First-principles data

[DFT-LDA] Pd5YMgAsP in #99: density of states within about 0.4 eV of the Fermi level = 0.309 states/eV per atom